First-principles data

With r2SCAN+rVV10, we obtain for SiMe4 adsorbed on Si0.5Ge0.5(100), with OH on each dimer's Si and H on its Ge, on alternate sides of the row (coverage 0.82 × 10¹⁴ cm⁻², molecular state) (remark: one random arrangement of the alloy) a shortest adsorbate-surface C(ads)···H(surf) contact (non-bonded) of 2.44 Å.